tetragonal ordered Hf0.2Zr0.8Co in P4/mmm, Ti_Zr (site 1 of 2), 1 in 16
functional: r²SCAN
mean density of states in a window of roughly ±0.4 eV centred on EF: 0.570 states/eV per atom
DOS spin polarization near EF: 59.12 %

1T-TiTe2 in P-3m1
functional: rVV10
mean density of states in a window of roughly ±0.4 eV centred on EF: 0.567 states/eV per atom

tetragonal Ba2Au4AgSi3 in P-4m2, V_Ba (q = 0), 30-atom cell
functional: WC
mean density of states in a window of roughly ±0.4 eV centred on EF: 0.432 states/eV per atom

rhombohedral La2RuZn3 in R-3m, V_Zn (q = 0), 24-atom cell
functional: BEEF-vdW
mean density of states in a window of roughly ±0.4 eV centred on EF: 0.825 states/eV per atom

RhPd3As8 in R-3
functional: HSE
mean density of states in a window of roughly ±0.4 eV centred on EF: 0.272 states/eV per atom

tetragonal Ti2VAu in P4_2/mmc
functional: LDA
mean density of states in a window of roughly ±0.4 eV centred on EF: 1.053 states/eV per atom

tetragonal Fe2CoPt7Ni4 in P4mm, Cu_Ni (site 3 of 4), 25% Cu
functional: GGA-PBEsol
mean density of states in a window of roughly ±0.4 eV centred on EF: 1.168 states/eV per atom
DOS spin polarization near EF: -32.21 %
net magnetic moment of the simulation cell (spin only): 11.57 Bohr magnetons
largest local magnetic moment (spin contribution): 2.884 Bohr magnetons

trigonal YScPd in P31m
functional: r²SCAN
mean density of states in a window of roughly ±0.4 eV centred on EF: 1.008 states/eV per atom

Co5Pd in P-3m1, Pt substituting for Pd, 25% Pt
functional: GGA-PBEsol
mean density of states in a window of roughly ±0.4 eV centred on EF: 0.976 states/eV per atom
DOS spin polarization near EF: -49.76 %
net magnetic moment of the simulation cell (spin only): 33.67 Bohr magnetons
largest local magnetic moment (spin contribution): 1.809 Bohr magnetons

tetragonal Y2RuFeSi2 in P-4m2, Pb_Si, 1 in 8
functional: TM
mean density of states in a window of roughly ±0.4 eV centred on EF: 0.760 states/eV per atom

hexagonal CrMnRh6 in P-6m2, B_i (q = 0), 24-atom cell
functional: HSE
mean density of states in a window of roughly ±0.4 eV centred on EF: 0.762 states/eV per atom
DOS spin polarization near EF: 31.84 %
net magnetic moment of the simulation cell (spin only): 18.44 Bohr magnetons
largest local magnetic moment (spin contribution): 4.258 Bohr magnetons

tetragonal RuZnSn4 in I4/mcm, Cu_Ru, 1 in 4
functional: HISS
remark: doubtful
mean density of states in a window of roughly ±0.4 eV centred on EF: 0.324 states/eV per atom

tetragonal CaRu2P2 in I4/mmm, Sr_Ca, 1 in 5
functional: r2SCAN+SOC
mean density of states in a window of roughly ±0.4 eV centred on EF: 0.288 states/eV per atom

ordered Ge0.4Si0.6C, P_Si (site 2 of 3) in a sheet, 1 in 12
functional: HSE
mean density of states in a window of roughly ±0.4 eV centred on EF: 0.083 states/eV per atom

orthorhombic Sr2Pd4ZnP3 in C222, Li_Pd (site 1 of 3), 1 in 12
functional: r²SCAN
mean density of states in a window of roughly ±0.4 eV centred on EF: 0.417 states/eV per atom

Pt5Ag7 in Pm, neutral O interstitial, 36-atom cell
functional: HSE
mean density of states in a window of roughly ±0.4 eV centred on EF: 0.331 states/eV per atom

monoclinic Y3Ru3Ga8 in C2/m, Sc_Y (16-fold site), 1 in 6
functional: optB88-vdW
mean density of states in a window of roughly ±0.4 eV centred on EF: 0.530 states/eV per atom

tetragonal CrPtPd6 in P4/mmm
functional: GGA-PBEsol
mean density of states in a window of roughly ±0.4 eV centred on EF: 1.358 states/eV per atom
DOS spin polarization near EF: 30.02 %
largest local magnetic moment (spin contribution): 2.676 Bohr magnetons

cubic CuSn2S4 in Fd-3m, S_Cu (q = 0), 28-atom cell
functional: r²SCAN
mean density of states in a window of roughly ±0.4 eV centred on EF: 0.235 states/eV per atom

L10 TiAl, Cu_Ti, 1 in 16
functional: GGA-PBEsol
mean density of states in a window of roughly ±0.4 eV centred on EF: 0.852 states/eV per atom

trigonal VMoC in P3m1
functional: LDA
mean density of states in a window of roughly ±0.4 eV centred on EF: 0.501 states/eV per atom

DyTi2Ga4 in I4/mmm
functional: r²SCAN
mean density of states in a window of roughly ±0.4 eV centred on EF: 0.794 states/eV per atom
DOS spin polarization near EF: -38.13 %
largest local magnetic moment (spin contribution): 4.907 Bohr magnetons

trigonal Nb3Mn5Co3Al in P3m1, V_Mn (q = 0) (next to 3 Co, 3 Mn and 6 Nb), 36-atom cell
functional: r²SCAN
remark: doubtful
mean density of states in a window of roughly ±0.4 eV centred on EF: 0.924 states/eV per atom
DOS spin polarization near EF: -6.98 %
net magnetic moment of the simulation cell (spin only): 19.34 Bohr magnetons
largest local magnetic moment (spin contribution): 2.799 Bohr magnetons

rhombohedral Ti2VMoC4 in R3m, Mn_V, 1 in 4
functional: r2SCAN+rVV10
mean density of states in a window of roughly ±0.4 eV centred on EF: 0.326 states/eV per atom
DOS spin polarization near EF: 5.66 %
largest local magnetic moment (spin contribution): 2.541 Bohr magnetons

cubic ordered In0.75Ga0.25Bi in P-43m, Ge_Ga, 1 in 4
functional: r²SCAN
mean density of states in a window of roughly ±0.4 eV centred on EF: 0.427 states/eV per atom

tetragonal Sr3Ir4Sn4 in I-42m, H_i (q = 0), 33-atom cell
functional: r²SCAN
mean density of states in a window of roughly ±0.4 eV centred on EF: 0.420 states/eV per atom

cubic ZrFeCoGa in F-43m, V_Ga (q = 0), 32-atom cell
functional: r²SCAN
mean density of states in a window of roughly ±0.4 eV centred on EF: 0.782 states/eV per atom

tetragonal RuNi6Zn in P4/mmm
functional: SCAN+rVV10
mean density of states in a window of roughly ±0.4 eV centred on EF: 1.275 states/eV per atom

TaNb2N3 in P-3m1, P substituting for N (site 4 of 4), 1 in 24
functional: LDA
mean density of states in a window of roughly ±0.4 eV centred on EF: 0.229 states/eV per atom

tetragonal BaGa4 in I4/mmm, Ge_Ga (4-fold site), 1 in 20
functional: GGA-PBEsol
mean density of states in a window of roughly ±0.4 eV centred on EF: 0.270 states/eV per atom

hexagonal CrSnO2 in P6_3/mmc
functional: LDA
remark: doubtful
mean density of states in a window of roughly ±0.4 eV centred on EF: 0.228 states/eV per atom

MgY2AlN in P4/mmm, O substituting for N, 1 in 8
functional: GGA-PBEsol
mean density of states in a window of roughly ±0.4 eV centred on EF: 0.268 states/eV per atom